Simulation summary

Compound  Space group  System  Method  Calculated energy band gap [eV]
RuRh4Pt4  I4/mmm  -  HSE  0.0
(100) FePt4Pd4 surface  I4/mmm  8.2 Å thick layer  HSE  0.0
BaRhPdSb2  P4/nmm  (100) surface, 4.7 Å film  r²SCAN  0.0
(110) Hf5Rh4Cu surface  P4/mmm  9.2 Å thick layer  HISS  0.0